Simulation summary

According to harmonic transition-state theory on rev-vdW-DF2, the reaction MoH2(EtCp)2* → MoH2(cyclo[C(CHCH3)CHCHCHCH])(EtCp)* + H* on Mo(110) (remark: this method missed its lab check on barriers; an adsorbate's ring lies on the surface, and has nearly left its metal; it probably has a faster way to split) has a log10 of the forward rate constant in s⁻¹ (200 °C) of 10.7, a log10 of the forward rate constant in s⁻¹ (300 °C) of 11.0, a log10 of the forward rate constant in s⁻¹ (400 °C) of 11.3 and a log10 of the backward rate constant in s⁻¹ (300 °C, per site at unit coverages) of 4.0.
At the harmonic transition-state theory on r2SCAN+rVV10//rev-vdW-DF2 level, the reaction Ir(hfac)(CO)2* → Ir(CO)2* + hfac* on Ir(211) precovered with 7.7 NH per nm² (1.82 nm² cell, hfac: hexafluoroacetylacetonate) (remark: the same calculation in rev-vdW-DF2 missed its lab check on clean surfaces' barriers; an adsorbed state may be short-lived; it may split as it lands; the barrier may be far too high, as the path may not begin at the reactant's lowest pose; DFT didn't follow the whole path; may be too fast, as any rise to the separated fragments isn't counted) shows a log10 of the forward rate constant in s⁻¹ (200 °C) of 4.5, a log10 of the forward rate constant in s⁻¹ (300 °C) of 6.2 and a log10 of the forward rate constant in s⁻¹ (400 °C) of 7.3.
At the harmonic transition-state theory on optB88-vdW//rev-vdW-DF2 level, the reaction AlH3(N(CH3)3)* → AlH2(N(CH3)3)* + H* on Ru(0001) precovered with 3.1 Me-amd per nm² (1.59 nm² cell, Me-amd: N,N'-dimethylacetamidinate) (remark: the same calculation in rev-vdW-DF2 missed its lab check on clean surfaces' barriers; may be too fast, as any rise to the separated fragments isn't counted) shows a log10 of the forward rate constant in s⁻¹ (200 °C) of 11.9, a log10 of the forward rate constant in s⁻¹ (300 °C) of 12.2, a log10 of the forward rate constant in s⁻¹ (400 °C) of 12.4 and a log10 of the reaction probability per collision from the gas (300 °C, if the layer doesn't block it) of 0.0.
At the harmonic transition-state theory on r2SCAN+rVV10//rev-vdW-DF2 level, CH2C* dissociation to CHC* + H* at the (100) surface of rhodium (remark: the same calculation in rev-vdW-DF2 missed its lab check on barriers) shows a log10 of the forward rate constant in s⁻¹ (200 °C) of 9.7, a log10 of the forward rate constant in s⁻¹ (300 °C) of 10.3, a log10 of the forward rate constant in s⁻¹ (400 °C) of 10.7 and a log10 of the backward rate constant in s⁻¹ (300 °C, per site at unit coverages) of 6.8.